Calculated properties

compound	space group	method	calculated least direct gap [eV]
Cu2ZrTe2Se	C2/m	HSE06	0.90